First-principles data

| formula | system | functional | remark | electronic reaction energy [eV] | reaction free energy with each gas at 1 bar (200 °C) [eV] | reaction free energy with each gas at 1 bar (300 °C) [eV] | reaction free energy with each gas at 1 bar (400 °C) [eV] |
|---|---|---|---|---|---|---|---|
| reaction Ru(chd)(CO)3(g) + 3/2 O2(g) → Ru(s) + C6H6(g) + 3 CO2(g) + H2(g) | chd: 1,3-cyclohexadiene | r2SCAN+rVV10//rev-vdW-DF2 | this method missed its lab check, putting depositions too far uphill | -6.80 | -8.30 | -8.58 | -8.85 |